- ZnTe (F-43m) with In on 6.25% of the Zn sites (1.1×10²¹ cm⁻³), periodic array of neutral dopants, at the undoped r2SCAN+rVV10 lattice, no spin-orbit coupling: r²SCAN (remark: not checked against measurements; its carriers are neither clearly free nor bound) calculated mean energy of the majority-spin In s level in the gap above the valence band edge 1.75 eV, calculated E_min − E_VBM of the majority-spin In s in-gap band 1.51 eV, calculated top of the majority-spin-channel In s defect band in the gap, referenced to the VBM 1.84 eV, electron filling of the spin-majority In s-derived gap level 95 %, fraction on the indium atom of the majority-spin In s level in the gap 35 %
- α-cristobalite SiO2(101) slab bearing 4.9 single silanols (≡Si-OH) per square nanometer of surface, band of the rock of CH3 bonded to Si (mixed with the antisymmetric Si-C stretch of CH3 bonded to Si; the 3rd highest in wavenumber of 3 such; 2 modes per cell) at the reacting site before the step O-SiMe3* + AlMe2(OiPr) → O-AlMe(OiPr)* + SiMe4 (earlier: SiMe3(NMe2) binds at O-H and loses NMe2 as HNMe2), slab model with a cell area of 1.6 nm²: r²SCAN+rVV10 (remark: such values missed their lab check in r2SCAN+rVV10) lower end of the band's harmonic frequency range 665 cm^-1, harmonic wavenumber of the highest mode in the band 694 cm^-1
- otherwise bare AlSb(110), reaction C2H5* + H* → C2H6(g) (recombinative desorption) at two top atoms that face each other across a trough (Al-C2H5 and Sb-H), 1.61 nm² simulation cell: rev-vdW-DF2//r²SCAN+rVV10 (remark: not checked against measurements) reaction energy ΔEr to the isolated products -0.56 eV, surface reaction energy excluding product desorption -0.79 eV, product desorption energy 0.22 eV
- self-trapped holes (a peroxide at charge +2) in amorphous Ga-Zn oxide (Ga:Zn = 5:1), Fermi level set to the conduction-band minimum, against the perfect film: r²SCAN (remark: a learned potential made the glass; not checked against measurements, and a related check on crystals missed) standard deviation over sites of the formation energy at the VBM, charge +2 0.20 eV
- MgO (No. 225), vacant oxygen site adjacent to a titanium dopant on a magnesium site, charge -1, spin 3/2, about C4v symmetry, nucleus: Ti with 5 O at 2.23 to 2.36 Å, part of the defect and with the most spin: HSE06 N↑ − N↓ in the atom's Voronoi cell 2.179 electrons, net s-electron spin within the atom's projector augmented-wave sphere 0.019 electrons, PAW-sphere p spin population of the atom 0.028 electrons, d-orbital spin population in the atom's PAW sphere 1.892 electrons
- MoCl4 adsorbed on Si-precovered Mo(321) with 5.4 Si atoms per nm², periodic surface cell of 1.11 square nanometres: optB88-vdW//rev-vdW-DF2 (remark: the same calculation in rev-vdW-DF2 missed its lab check on clean surfaces; it may split as it lands) adsorption energy, with more negative values meaning stronger binding -3.70 eV
- O-doped InN (P63mc, 6.25% of N sites substituted, 2.0×10²¹ cm⁻³), neutral dopants on a regular lattice, r2SCAN cell of the dopant-free crystal, SOC off: LAK on r²SCAN geometries (remark: not checked against measurements) Fermi level relative to the conduction band minimum 1.986 eV
- amorphous Ga-Zn oxide (Ga:Zn = 1:1), O atom (bonded to 2 Ga and 1 Zn at 1.84 to 2.00 Å), defect-free, quenched sample 5: LAK on r²SCAN geometries (remark: such values missed their lab check; a learned potential made the glass) ¹⁷O quadrupole coupling constant (C_Q) 4.01 MHz
- a-InGaZnO4 terminated by OH at an areal density of 6.9 nm⁻², band of the skeletal bend at Si bonded to four O (mixed with the skeletal bend at O bonded to C and Si; rock of CH3 bonded to C; the higher in wavenumber of 2 such; one mode per cell) at the reacting site after the step O-H* + Si(OEt)4 → O-Si(OEt)3* + EtOH, slab model with a cell area of 1.2 nm²: rev-vdW-DF2 (remark: not checked against measurements; one small patch, and a learned potential made the glass; the product may have lower forms) IR intensity per cell from the dynamic dipole normal to the surface 0.1 km/mol
- bare m-HfO2(001) surface, B atom (in BH2; bonded to 2 H, and to O of the surface) of reacted B2H6 (split into BH2 (on Hf and O) and BH4 (on Hf)), adsorbed at a surface density of 0.95 × 10¹⁴ per cm²: HSE06 ΔSCF on r²SCAN+rVV10 geometries (remark: its lab check passed, but had no case like this; the surface is metastable, as it has a lower form; other products may be lower) BE(B 1s) relative to E_vac of the surface prior to adsorption (single-line experimental calibration) 196.73 eV
- bixbyite In2O3 (No. 206), vacant indium site adjacent to a zinc dopant on an indium site, ground-state structure at each charge state q: HSE06 (remark: the supercell may bias an open shell's anisotropy; not checked against measurements) ΔE_form at ε_vol = -1.5% (hydrostatic), q = -1, EF at VBM -27 meV, ΔE_form at ε_vol = +1.5% (hydrostatic), q = -1, EF at VBM 3 meV, E_f(ε) − E_f(0) for charge state q = -1 with EF at the VBM, biaxial strain ε = -2% in the (001) plane, most favorable orientation -202 meV, E_f(ε) − E_f(0) for charge state q = -1 with EF at the VBM, biaxial strain ε = +2% in the (001) plane, most favorable orientation -151 meV, strain-induced shift in formation energy for the lowest-energy defect orientation, uniaxial stress along [110], -1% strain, q = -1, EF = E_VBM -90 meV, strain-induced shift in formation energy for the lowest-energy defect orientation, uniaxial stress along [110], +1% strain, q = -1, EF = E_VBM -53 meV
- amorphous InGaZnO_x (In/Ga/Zn molar ratio 1/4/1), O atom (bonded to 3 Ga and 1 Zn; 2.88 Å from the defect) at interstitial H (charge -1; as H on metal; nearest metals Ga at 1.6 Å, Ga at 2.1 Å, In at 3.1 Å, Ga at 3.3 Å and Ga at 3.4 Å): LAK on r²SCAN geometries (remark: such values missed their lab check; a learned potential made the glass; usually not the lowest form at this charge; includes a lasting rearrangement of the glass) ¹⁷O quadrupole coupling constant (C_Q) 2.73 MHz
- reaction Hf(CH3)2Cp2* → Hf(cyclo[CCHCHCHCH])(CH3)2(Cp)* + H* on Hf/N-terminated HfN(100): rev-vdW-DF2 (remark: this method missed its lab check; the saddle has no imaginary mode on a rigid slab) transition-state energy relative to the gas-phase reactant -0.40 eV
- 4H-SiC, germanium dopant on a silicon site adjacent to an arsenic dopant on a silicon site, 4H polytype, charge +1, on the Si site with 4 C at 1.88 to 1.89 Å and the Si site with 4 C at 1.89 to 1.90 Å, atom: C with 2 Si at 1.89 Å, 1 As at 1.91 Å and 1 Ge at 1.98 Å, 1.9 Å from the defect: r²SCAN ΔSCF (remark: such values missed their lab check) C 1s binding energy shift with respect to the corresponding site in the pristine bulk 1.13 eV, C 1s core-level binding energy shift relative to the average over C sites in the perfect crystal 1.11 eV, C 1s BE shift due to initial-state effects, relative to the same lattice site in the pristine bulk 1.35 eV, core-hole screening component of the carbon 1s XPS chemical shift vs. the same crystallographic site in the defect-free crystal -0.22 eV
- CH3C(CH2)NCH2 adsorbed on Ni/Si-terminated NiSi(010) (axes b < a < c): rev-vdW-DF2 (remark: this method missed its lab check) adsorption energy, with more negative values meaning stronger binding -3.47 eV, reaction energy to form it from the gases CH4, NH3 and H2 2.04 eV
- quartz-type GeO2, magnesium dopant on a germanium site, magnetic moment 4 μB in charge state +2 and 3 μB in charge state +1, metastable configuration in charge states +2 and +1: HISS (remark: the same atoms are lower as another defect; such values missed their lab check) full width at half maximum of the emission band at 0 K for electron capture at charge +2 0.53 eV
- TiCl4 + SiI3 → TiCl3 + SiClI3 reaction with all species adsorbed on Si/Ti-terminated Ti5Si3(0001): optB88-vdW//rev-vdW-DF2 (remark: this method puts whole depositions too far uphill; the program warned about an electronic state; an adsorbed state has a lower form, perhaps behind a barrier; a pose with a barely broken bond is lower) ΔE_rxn (species adsorbed separately) 1.18 eV
- wurtzite AlN with Zn on 16.7% of the cation sites and Si on 16.7% of the cation sites, (0001) film at 0% biaxial strain, one quasi-random Al32Zn8Si8N48 cell, uniform polarization reversal through the layered hexagonal structure: r²SCAN+rVV10 average volume per cation in the transition-state structure 19.11 Å3, c/a ratio at the transition state 1.484, calculated band gap (at the transition state) 3.05 eV
- interstitial H atom near the interface of a HfO2 layer on Ge(001), 0.1 Å into the Ge from interface 2, the lower (001) face of Ge against HfO2, bonded to 1 O at charge +1, bonded to 1 O at charge -1: r²SCAN (remark: one site in one model; one charge is only metastable; includes a wider rearrangement of the stack; the H stays a proton, with its electrons on the stack's own atoms; its depth differs with its charge; the same calculation in HSE06 missed its lab check) thermodynamic transition level ε(+1/0) relative to the Ge valence band maximum 1.90 eV, thermodynamic transition level ε(+1/-1) relative to the Ge valence band maximum 1.05 eV
- monoclinic ZrO2 (No. 14), iridium dopant on a zirconium site, spin state with total moment 0 μB for defect charge -1 and 1 μB for defect charge -2: HSE06 (remark: a lower electronic state was found; one charge is never the lowest (negative U); one vibration describes it poorly; the host also self-traps holes; from an extrapolated curve; such barriers missed their lab check, and real ones can be far lower) classical barrier to hole trapping by the defect in charge state -2, from configuration-coordinate curves 1.37 eV, Marcus barrier for hole capture in charge state -2 0.46 eV
- aqueous cleavage of the Si-Si bond of Si(OH)-Si at a corner of a ten-atom cage cut from silicon and capped with H, as on a (111) face (a cluster model of silicon) by water (helped by H3PO4), 3 extra explicit H2O, [etchant] = 1 M, associative pathway: r²SCAN-D4/SMD//B3LYP-D4 (remark: this method missed its lab check; in ωB97M-V/SMD it lies below a neighboring minimum, so is no barrier from that side) free energy at 25 °C of the third activated complex (2 hydrogen transfers) with the separated reactants taken as zero 82.5 kJ mol⁻¹
- P42/nmc tetragonal HfO2, In on 6.25% of cation sites, compensating O vacancies on 1.56% of O sites, polar-phase (111) in-plane lattice, ε∥ = 0%, this phase in its lowest-energy epitaxial orientation, single quasirandom Hf30In2O63 supercell: LDA (remark: the same calculation in r2SCAN+rVV10 missed its lab check; the tetragonal cell is distorted, and is tetragonal only on average) energy difference from the polar Pca2_1 film, E − E_film(Pca2_1) 40.7 meV per formula unit
- otherwise adsorbate-free Ge(001)-(2×1), reaction Ga(C2H5)2* → GaC2H5* + H* + C2H4(g) (β-hydride elimination; the group's β H atom goes to a surface Ge atom that is three or more bonds from its site) at the two atoms of one dimer (Ge-Ga(C2H5)2 and Ge-H), 2.56 nm² simulation cell: transition-state theory on r²SCAN+rVV10 (remark: not checked against measurements; the surface rearranged as it relaxed) lg(k/s⁻¹) at 300 °C 6.4, lg(k/s⁻¹) at 400 °C 7.3, lg(k/s⁻¹) at 500 °C 8.0
- HfZrO4 (No. 65), palladium interstitial: HSE06 (remark: a further charge may be stable; a lower state may be missing; this method missed its lab check) maximum stable charge state 4 e, lowest stable net charge -2 e